* Cs4AsCl3 (P2_1), (010)-oriented surface: r2SCAN+rVV10 (remark: may be polar) specific surface energy 0.2 J m-2